First-principles data

1. Tl2TaSBr5 [No. 107]: PET-MAD-S 1.6 (machine-learned potential) volume 31 Å³/atom
2. VSiTe [No. 129]: r2SCAN+D3(BJ) volume 19 Å³/atom
3. Ta4Nb4AsP7 [No. 8], Ta_{Nb}^× (site 3 of 4), 32-atom simulation cell, with respect to the elemental phases: WC (remark: doubtful: it includes the strain energy of another functional's geometry) defect formation energy 0.2 eV
4. Hf3RhCu2Al3 [No. 157]: r2SCAN+SOC density of states within about 0.4 eV of the Fermi level 0.568 states/eV per atom
5. kotoite-type Co3B2O6, Cu_{Co} (site 1 of 2), substitution level 1/12: r2SCAN (remark: not the ground state) net spin moment of the cell 34 μB, largest spin moment on one atom 2.674 μB
6. PtCoAl3 [No. 11]: r2SCAN density 7.593 g/cm³, mean distance to the nearest neighbour 2.435 Å, lattice constant a 5.046 Å, lattice constant b 4.081 Å, lattice constant c 7.115 Å, β of the conventional cell 90.08 °
7. YHBrI [No. 160], two-dimensional (2D) nanosheet, 1 ML: HSEsol calculated band gap 4.4 eV
8. (11-20)-oriented BaThSb2 surface [No. 166], 9.2 Å thick: HLE17 electron affinity 3.5 eV
9. (110)-oriented TiTcCoSn surface [No. 216], 8.7 Å thick: LDA density of states within about 0.2 eV of the Fermi level 0.836 states/eV per atom
10. Cd2Zn8Se3S5Te2 [No. 5]: Stillinger-Weber (force field) volume 23 Å³/atom
11. Mn2AlSi [P4/mmm], (110) surface, 4.1 Å film: PBEsol density of states within about 0.2 eV of the Fermi level 0.633 states/eV per atom, spin polarisation near the Fermi level -20.56 %, largest spin moment on one atom 2.443 μB
12. BaAlSiF [P4/nmm], (100) surface, 12.6 Å film: r2SCAN ionization energy 3.2 eV
13. (110)-oriented WCr surface [No. 221], 10.6 Å thick: HSE06 density of states within about 0.2 eV of the Fermi level 0.513 states/eV per atom
14. Ba5Sr3Ca2Zn2 [No. 44]: r2SCAN mean distance from Sr to its 5 nearest neighbours 3.947 Å
15. Co3Ni5Cu2 [P3m1]: vdW-DF-cx density of states within about 0.4 eV of the Fermi level 1.133 states/eV per atom, spin polarisation near the Fermi level -66.33 %, largest spin moment on one atom 1.697 μB
16. W2MoSe2S2Te2 [No. 8]: HSE06+D3 density 8.296 g/cm³, mean distance to the nearest neighbour 2.485 Å, lattice constant a 17.12 Å, lattice constant b 3.299 Å, lattice constant c 6.925 Å, β of the conventional cell 105.5 °
17. ZrPdIn5 [No. 123]: BEEF-vdW density of states within about 0.4 eV of the Fermi level 0.523 states/eV per atom
18. Ca2TiPt3Si4 [No. 115], V_{Pt}^× (4-fold site), calculated in a cell of 30 atoms: HSE06 density of states within about 0.4 eV of the Fermi level 0.379 states/eV per atom
19. Y4RuIr2 [R-3m], neutral Ir interstitial, 28-atom cell, from the pure elements: MACE-MPA-0 (machine-learned potential) defect formation energy -0.8 eV
20. HfCu8In3 [No. 1], In_{Cu}^× (site 2 of 4), 36-atom simulation cell, with respect to the elemental phases: r2SCAN defect formation energy 1.3 eV
21. FeCo3Ge [No. 63]: SevenNet-l3i5 (machine-learned potential) (remark: without LO-TO splitting) top optical phonon 301 cm-1
22. La2Y2Ge2O [No. 139]: r2SCAN+D3(BJ)-ATM density of states within about 0.2 eV of the Fermi level 0.954 states/eV per atom
23. TaCu3 [No. 123], V_{Cu}^× (13-fold site), calculated in a cell of 32 atoms: r2SCAN density of states within about 0.4 eV of the Fermi level 0.577 states/eV per atom
24. Zr3Ti3Ge2P [No. 189], B_{i}^×, calculated in a cell of 27 atoms: r2SCAN density of states within about 0.4 eV of the Fermi level 0.469 states/eV per atom
25. SrAu2Sn2 [No. 11]: HSEsol (remark: doubtful) density of states within about 0.2 eV of the Fermi level 0.386 states/eV per atom
26. Ti4InN2S [No. 187], Tl_{In}, substitution level 1/4: r2SCAN substitution energy 0.5 eV
27. Cs2SeTeS [No. 9]: HSE06 volume 42 Å³/atom
28. Ga5AlN3As3 [No. 157]: PET-MAD-S 1.6 (machine-learned potential) (remark: without LO-TO splitting) top optical phonon 576 cm-1
29. CuFeCoSn2 [No. 51]: HSE06 (remark: doubtful) energy of formation 0.0 eV/atom
30. pyrochlore Lu2Zr2O7: r2SCAN density 7.583 g/cm³, mean distance to the nearest neighbour 2.126 Å, lattice constant a 10.41 Å, mean distance from Zr to its 6 nearest neighbours 2.078 Å
31. CsRbMg2Bi2 [No. 99]: HISS calculated widest gap near the Fermi level 1.156 eV, calculated gap between filled and empty levels 1.156 eV
32. (100)-oriented Zr6AuAg surface [No. 139], 4.5 Å thick: PBEsol surface energy 1.7 J/m2